First-principles data

crystal & system & method & remark & E_seg relative to a substitutional site in bulk WSi₂ (negative if bound) [eV] \\
\hline
Ru-for-Si substitution at the CSL interface of tetragonal WSi₂(110) and TiN(111) (Ti-terminated) & substituting on the most open Si site, one solute atom per 0.71 nm², matched at 4:9 surface cells, rotated by 0.2°, TiN strained by 1.2% and 0.4% & r²SCAN & not checked against measurements; an idealized interface, with no sites tried inside the TiN & -2.50 \\